Computed values

According to DFT (r2SCAN), MgZnZr2P4O16 (C2/m, monoclinic) has a formation energy of -2.8 eV/atom.
According to DFT (r2SCAN), Nb2V2PdIn (Cmm2) (-2.4% uniaxial strain along [010], other dimensions held) has a mean distance to the nearest neighbour of 2.652 Å, a shortest distance from Pd to its first shell of neighbours of 2.669 Å and a longest distance from Pd to its first shell of neighbours of 3.368 Å.